First-principles data

r2SCAN with a full core hole predicts that an O atom (of a hydroxyl; neighbours Zn at 2.01 Å (which has 4 O), Zn at 2.09 Å (4 O), Zn at 2.18 Å (4 O); H at 0.969 Å; 0.97 Å from the defect) at interstitial H (charge +1; as a hydroxyl; nearest metals Zn at 2.6 Å, Zn at 2.7 Å, Zn at 2.8 Å, Zn at 3.0 Å and Zn at 3.0 Å) in non-crystalline Ga-Zn oxide of metal composition Ga:Zn = 1:5 (spectrum broadened by 1 eV, photon energies calibrated using the experimental ZnO peak) (remark: not checked against measurements; a learned potential made the glass; includes a lasting rearrangement of the glass) has a σ_peak (O K-edge absorption, 1st of 2 peaks) of 1.42 Mb and an O K-edge XAS peak cross-section (peak 2 of 2) of 0.44 Mb.
r2SCAN with a full core hole predicts that an O atom (neighbours Ga at 1.90 Å (which has 4 O), Ga at 1.92 Å (4 O), Zn at 1.98 Å (4 O), In at 2.39 Å (6 O)) in amorphous InGaZnO4 (cooled at 3 K/ps) (defect-free, quenched sample 8, 1 eV broadening, energy scale calibrated to ZnO's measured peak) (remark: not checked against measurements; a learned potential made the glass) has a σ_peak (O K-edge absorption, 1st of 2 peaks) of 1.40 Mb and an O K-edge XAS peak cross-section (peak 2 of 2) of 1.02 Mb.
r2SCAN with a full core hole predicts that an O atom (neighbours In at 2.09 Å (which has 5 O), In at 2.19 Å (5 O), In at 2.25 Å (6 O)) in non-crystalline In-Zn oxide of metal composition In:Zn = 5:1 (quenched sample no. 5, free of defects, convolved with a 1 eV broadening function, energies calibrated on the observed peak of ZnO) (remark: not checked against measurements; a learned potential made the glass) has a σ_peak (O K-edge absorption, 1st of 4 peaks) of 0.98 Mb, an O K-edge XAS peak cross-section (peak 2 of 4) of 0.71 Mb, a peak absorption cross section σ_peak at the oxygen K edge (3rd peak out of 4) of 0.54 Mb and an O K-edge absorption cross section at the 4th of 4 peaks of 0.42 Mb.
r2SCAN with half a core hole predicts that an O atom (neighbours In at 2.07 Å (which has 6 O), In at 2.14 Å (5 O), In at 2.23 Å (6 O), In at 2.33 Å (6 O)) in non-crystalline In-Zn oxide of metal composition In:Zn = 2:1 (quenched sample no. 6, free of defects, convolved with a 1 eV broadening function, energies calibrated on the observed peak of ZnO) (remark: not checked against measurements; a learned potential made the glass) has a σ_peak (O K-edge absorption, 1st of 2 peaks) of 1.13 Mb and an O K-edge XAS peak cross-section (peak 2 of 2) of 1.04 Mb.
LAK with a full core hole on r2SCAN geometries predicts that an O atom (neighbours Ga at 1.85 Å (which has 4 O), Ga at 1.99 Å (6 O), In at 2.07 Å (6 O)) in amorphous In-Ga-Zn oxide (In:Ga:Zn = 2:2:1) (defect-free, quenched sample 7, rearranged to a lower form, 1 eV broadening, energy scale calibrated to ZnO's measured peak) (remark: not checked against measurements; a learned potential made the glass) has a σ_peak (O K-edge absorption, 1st of 4 peaks) of 1.01 Mb, an O K-edge XAS peak cross-section (peak 2 of 4) of 0.73 Mb, a peak absorption cross section σ_peak at the oxygen K edge (3rd peak out of 4) of 0.62 Mb and an O K-edge absorption cross section at the 4th of 4 peaks of 0.37 Mb.
r2SCAN with a full core hole predicts that an O atom (of a hydroxyl; neighbours Ga at 1.89 Å (which has 4 O), Ga at 1.89 Å (4 O); H at 0.973 Å; 0.97 Å from the defect) at interstitial H (charge +1; as a hydroxyl; nearest metals Ga at 2.4 Å, Ga at 2.4 Å, Ga at 2.8 Å, Ga at 3.0 Å and Ga at 3.1 Å) in non-crystalline Ga-Zn oxide of metal composition Ga:Zn = 5:1 (spectrum broadened by 1 eV, photon energies calibrated using the experimental ZnO peak) (remark: not checked against measurements; a learned potential made the glass) has a maximum cross section σ_max of the sole O K-edge absorption peak of 1.98 Mb.
LAK with a full core hole on r2SCAN geometries predicts that an O atom (neighbours Ga at 1.86 Å (which has 4 O), Zn at 2.01 Å (4 O), Zn at 2.01 Å (4 O), Zn at 2.18 Å (4 O); 2.73 Å from the defect) at an O vacancy (charge +2; the missing O was bonded to 4 Zn; nearest metals Zn at 2.1 Å, Zn at 2.4 Å, Zn at 2.5 Å, Zn at 2.9 Å and Ga at 3.0 Å) in non-crystalline Ga-Zn oxide of metal composition Ga:Zn = 1:2 (spectrum broadened by 1 eV, photon energies calibrated using the experimental ZnO peak) (remark: not checked against measurements; a learned potential made the glass; includes a lasting rearrangement of the glass) has a σ_peak (O K-edge absorption, 1st of 4 peaks) of 1.01 Mb, an O K-edge XAS peak cross-section (peak 2 of 4) of 1.11 Mb, a peak absorption cross section σ_peak at the oxygen K edge (3rd peak out of 4) of 0.42 Mb and an O K-edge absorption cross section at the 4th of 4 peaks of 0.35 Mb.
r2SCAN with half a core hole gives an O atom (neighbours In at 2.10 Å (which has 5 O), In at 2.13 Å (6 O), In at 2.17 Å (6 O), In at 2.55 Å (6 O)) in In-Ga-Zn oxide (amorphous, 5:1:3 metal atomic ratio) (quenched sample no. 5, free of defects, convolved with a 1 eV broadening function, energies calibrated on the observed peak of ZnO) (remark: not checked against measurements; a learned potential made the glass) a σ_peak (O K-edge absorption, 1st of 3 peaks) of 1.11 Mb, an O K-edge XAS peak cross-section (peak 2 of 3) of 0.99 Mb and a peak absorption cross section σ_peak at the oxygen K edge (3rd peak out of 3) of 0.49 Mb.
LAK with a full core hole on r2SCAN geometries gives an O atom (neighbours Zn at 2.01 Å (which has 5 O), Zn at 2.03 Å (4 O), Zn at 2.12 Å (4 O), In at 2.13 Å (6 O)) in non-crystalline In-Zn oxide of metal composition In:Zn = 1:2 (quenched sample no. 7, free of defects, convolved with a 1 eV broadening function, energies calibrated on the observed peak of ZnO) (remark: not checked against measurements; a learned potential made the glass) a σ_peak (O K-edge absorption, 1st of 2 peaks) of 1.23 Mb and an O K-edge XAS peak cross-section (peak 2 of 2) of 0.53 Mb.
r2SCAN with half a core hole predicts that an O atom (neighbours Zn at 1.88 Å (which has 3 O), In at 2.07 Å (5 O), In at 2.15 Å (5 O), Zn at 2.22 Å (5 O)) in In-Ga-Zn oxide (amorphous, 2:1:3 metal atomic ratio) (quenched sample no. 3, free of defects, convolved with a 1 eV broadening function, energies calibrated on the observed peak of ZnO) (remark: not checked against measurements; a learned potential made the glass) has a σ_peak (O K-edge absorption, 1st of 2 peaks) of 1.11 Mb and an O K-edge XAS peak cross-section (peak 2 of 2) of 0.75 Mb.
r2SCAN with a full core hole gives an O atom (neighbours In at 2.05 Å (which has 5 O), In at 2.08 Å (6 O), In at 2.13 Å (6 O)) in In-Ga-Zn oxide (amorphous, 2:3:1 metal atomic ratio) (quenched sample no. 5, free of defects, convolved with a 1 eV broadening function, energies calibrated on the observed peak of ZnO) (remark: not checked against measurements; a learned potential made the glass) a σ_peak (O K-edge absorption, 1st of 3 peaks) of 0.96 Mb, an O K-edge XAS peak cross-section (peak 2 of 3) of 0.98 Mb and a peak absorption cross section σ_peak at the oxygen K edge (3rd peak out of 3) of 0.44 Mb.
LAK with a full core hole on r2SCAN geometries predicts that an O atom (neighbours Ga at 1.80 Å (which has 4 O), Ga at 1.89 Å (5 O), Ga at 1.97 Å (5 O)) in In-Ga-Zn oxide (amorphous, 1:2:1 metal atomic ratio) (quenched sample no. 8, free of defects, convolved with a 1 eV broadening function, energies calibrated on the observed peak of ZnO) (remark: not checked against measurements; a learned potential made the glass) has a σ_peak (O K-edge absorption, 1st of 3 peaks) of 1.06 Mb, an O K-edge XAS peak cross-section (peak 2 of 3) of 0.66 Mb and a peak absorption cross section σ_peak at the oxygen K edge (3rd peak out of 3) of 0.55 Mb.
LAK with a full core hole on r2SCAN geometries gives an O atom (neighbours Ga at 1.86 Å (which has 4 O), Ga at 1.87 Å (4 O), Zn at 1.99 Å (4 O)) in amorphous Ga-Zn oxide (Ga:Zn = 1:1) (defect-free, quenched sample 8, rearranged to a lower form, 1 eV broadening, energy scale calibrated to ZnO's measured peak) (remark: not checked against measurements; a learned potential made the glass) a σ_peak (O K-edge absorption, 1st of 3 peaks) of 0.96 Mb, an O K-edge XAS peak cross-section (peak 2 of 3) of 0.96 Mb and a peak absorption cross section σ_peak at the oxygen K edge (3rd peak out of 3) of 0.46 Mb.
LAK with a full core hole on r2SCAN geometries gives an O atom (neighbours Ga at 1.84 Å (which has 4 O), In at 2.08 Å (5 O), In at 2.14 Å (5 O); 3.66 Å from the defect) at an O vacancy (charge +2; the missing O was bonded to 1 In and 2 Ga; nearest metals Ga at 1.7 Å, Ga at 1.8 Å, In at 2.1 Å, Ga at 2.9 Å and Ga at 3.2 Å) in non-crystalline In-Ga oxide of metal composition In:Ga = 1:1 (spectrum broadened by 1 eV, photon energies calibrated using the experimental ZnO peak) (remark: not checked against measurements; a learned potential made the glass; includes a lasting rearrangement of the glass) a maximum cross section σ_max of the sole O K-edge absorption peak of 1.08 Mb.
LAK with a full core hole on r2SCAN geometries predicts that an O atom (neighbours Ga at 1.85 Å (which has 4 O), Ga at 1.88 Å (4 O), Zn at 1.96 Å (5 O), In at 2.52 Å (6 O)) in In-Ga-Zn oxide (amorphous, 3:2:1 metal atomic ratio) (quenched sample no. 3, free of defects, convolved with a 1 eV broadening function, energies calibrated on the observed peak of ZnO) (remark: not checked against measurements; a learned potential made the glass) has a σ_peak (O K-edge absorption, 1st of 3 peaks) of 1.05 Mb, an O K-edge XAS peak cross-section (peak 2 of 3) of 0.96 Mb and a peak absorption cross section σ_peak at the oxygen K edge (3rd peak out of 3) of 0.79 Mb.
r2SCAN with a full core hole gives an O atom (neighbours Ga at 1.82 Å (which has 4 O), Zn at 1.91 Å (4 O), Zn at 1.97 Å (4 O)) in In-Ga-Zn oxide (amorphous, 1:3:6 metal atomic ratio) (quenched sample no. 6, free of defects, convolved with a 1 eV broadening function, energies calibrated on the observed peak of ZnO) (remark: not checked against measurements; a learned potential made the glass) a σ_peak (O K-edge absorption, 1st of 2 peaks) of 1.05 Mb and an O K-edge XAS peak cross-section (peak 2 of 2) of 0.41 Mb.
LAK with a full core hole on r2SCAN geometries predicts that an O atom (neighbours Ga at 1.89 Å (which has 5 O), Ga at 1.90 Å (4 O), Zn at 1.95 Å (4 O), Zn at 2.32 Å (5 O)) in amorphous In-Ga-Zn oxide (In:Ga:Zn = 1:3:2) (defect-free, quenched sample 6, 1 eV broadening, energy scale calibrated to ZnO's measured peak) (remark: not checked against measurements; a learned potential made the glass) has a maximum cross section σ_max of the sole O K-edge absorption peak of 1.18 Mb.
r2SCAN with a full core hole gives an O atom (neighbours Zn at 1.93 Å (which has 4 O), Zn at 2.04 Å (4 O), Zn at 2.07 Å (4 O), In at 2.18 Å (5 O)) in non-crystalline In-Zn oxide of metal composition In:Zn = 1:5 (quenched sample no. 3, free of defects, convolved with a 1 eV broadening function, energies calibrated on the observed peak of ZnO) (remark: not checked against measurements; a learned potential made the glass) a σ_peak (O K-edge absorption, 1st of 5 peaks) of 0.87 Mb, an O K-edge XAS peak cross-section (peak 2 of 5) of 0.80 Mb, a peak absorption cross section σ_peak at the oxygen K edge (3rd peak out of 5) of 0.57 Mb, an O K-edge absorption cross section at the 4th of 5 peaks of 0.52 Mb and an O K-edge absorption cross section at the 5th of 5 peaks of 0.39 Mb.
r2SCAN with half a core hole predicts that an O atom (neighbours Ga at 1.89 Å (which has 4 O), Zn at 1.92 Å (4 O), In at 2.08 Å (5 O)) in In-Ga-Zn oxide (amorphous, 1:1:2 metal atomic ratio) (quenched sample no. 5, free of defects, convolved with a 1 eV broadening function, energies calibrated on the observed peak of ZnO) (remark: not checked against measurements; a learned potential made the glass) has a σ_peak (O K-edge absorption, 1st of 2 peaks) of 0.93 Mb and an O K-edge XAS peak cross-section (peak 2 of 2) of 1.41 Mb.
r2SCAN with a full core hole predicts that an O atom (neighbours Ga at 1.90 Å (which has 6 O), In at 2.11 Å (5 O), In at 2.18 Å (6 O)) in amorphous In-Ga oxide (In:Ga = 3:1) (defect-free, quenched sample 7, 1 eV broadening, energy scale calibrated to ZnO's measured peak) (remark: not checked against measurements; a learned potential made the glass) has a σ_peak (O K-edge absorption, 1st of 3 peaks) of 0.83 Mb, an O K-edge XAS peak cross-section (peak 2 of 3) of 0.80 Mb and a peak absorption cross section σ_peak at the oxygen K edge (3rd peak out of 3) of 0.70 Mb.